{"compound": "hexagonal CSe2", "space_group": "No. 194", "method": "HSE06 hybrid DFT", "remark": "doubtful: it includes the strain energy of another functional's geometry", "energy relative to the R-3c phase [meV atom⁻¹]": 1112}